Calculated properties

- GdCdSbO (P4/nmm, tetragonal): HSE theoretical least direct gap 1.59 eV, theoretical band gap with spin-orbit coupling 0.74 eV
- C12H14N4 (P-1): HSE theoretical least direct gap 3.34 eV, theoretical band gap with spin-orbit coupling 3.20 eV
- CuMn3Cl8 (C2/m): HSE theoretical least direct gap 1.80 eV
- cesium rubidium silver phosphide (CsRb2Ag3P2) (R-3m, rhombohedral): HSE theoretical least direct gap 1.92 eV, theoretical band gap with spin-orbit coupling 1.89 eV
- C9H15GdO12 (Cc): HSE theoretical least direct gap 4.20 eV
- C2H4AgN3S2 (P21/c): HSE theoretical least direct gap 3.73 eV, theoretical band gap with spin-orbit coupling 3.71 eV
- CsCrP2SeS6 (C2): r²SCAN+rVV10 theoretical least direct gap 2.10 eV
- Sr2Nb2O7 (strontium pyroniobate) (C2/m, monoclinic): HSE theoretical least direct gap 5.78 eV, theoretical band gap with spin-orbit coupling 5.59 eV; vs measured: Sr2Nb2O7 (layered perovskite, Cmc21): band gap = 3.9 eV
- VPS4 (C2/m): HSE theoretical least direct gap 0.89 eV
- Na2DyYS4 (P2/m): HSE (remark: 4f levels left out) theoretical least direct gap 3.23 eV
- Pd2Se3 (Cmcm): HSE theoretical least direct gap 0.96 eV, theoretical band gap with spin-orbit coupling 0.95 eV
- Li6Po2Se (I4/mmm, tetragonal): HSE theoretical least direct gap 2.80 eV, theoretical band gap with spin-orbit coupling 2.07 eV, theoretical least direct gap with spin-orbit coupling 2.07 eV